RPBE on rescaled r2SCAN geometries predicts that Cl trapped at a vacancy in W in Pm-3n (the lowest of the inequivalent W sites, vacancies in equilibrium, under 1 bar of Cl2, if no compound forms) (remark: not checked against measurements) has a log10 of the chlorine solubility (atoms per host atom) at 100 °C of -68.0, a log10 of the chlorine solubility (atoms per host atom) at 400 °C of -39.5 and a log10 of the chlorine solubility (atoms per host atom) at 800 °C of -26.2.